Simulation summary

[PBEsol] cubic AlNi3 in Pm-3m, L12-ordered, fully relaxed [111] tensile test: lowest normal-mode frequency of a small supercell at tensile strain ε = 7.5% (centre-of-mass translations omitted, negative for an unstable mode) = 2.93 THz, lowest normal-mode frequency of a small supercell at tensile strain ε = 10% (centre-of-mass translations omitted, negative for an unstable mode) = 1.90 THz
[r²SCAN+rVV10] trigonal S2Sn in P-3m1, 1T, shear along [1-100] on (0001), with the other stress components fully relaxed (remark: the indices depend on the axes' setting, which may be turned 180° about c from the usual one): lowest phonon frequency at 7% shear strain (small-supercell wavevectors, translational modes excluded, negative if imaginary) = 1.66 THz
[r²SCAN] cubic CoSi2 in Fm-3m, fluorite, sheared on the (110) plane in the [001] direction, all other stresses relaxed to zero (remark: the structure may change to another form before the highest stress; past the first instability in r2SCAN): lowest phonon frequency at 14.9% shear strain (small-supercell wavevectors, translational modes excluded, negative if imaginary) = -1.57 THz, lowest phonon frequency at 17.5% shear strain (small-supercell wavevectors, translational modes excluded, negative if imaginary) = -1.91 THz, lowest phonon frequency at 35% shear strain (small-supercell wavevectors, translational modes excluded, negative if imaginary) = -2.83 THz
[r²SCAN] CoAl in Pm-3m, in tension along [221], other stresses relaxed (remark: run without spin, though a magnetic state lies lower at the highest stress; past the first instability in r2SCAN): lowest normal-mode frequency of a small supercell at tensile strain ε = 17.5% (centre-of-mass translations omitted, negative for an unstable mode) = 2.89 THz, lowest normal-mode frequency of a small supercell at tensile strain ε = 20% (centre-of-mass translations omitted, negative for an unstable mode) = 1.70 THz